When a Ta atom (bonded to 5 N at 2.29 to 2.37 Å, 1 Ta at 2.82 Å and 1 Hf at 3.16 Å; in the electrode's outer plane) in a stack of TaN(001)/m-HfO2(001)/TaN(001) stack is calculated with r²SCAN (remark: one small model of the interface; the stack has a lower, rebuilt form), the ground-state Bader charge of Ta is 1.10 e.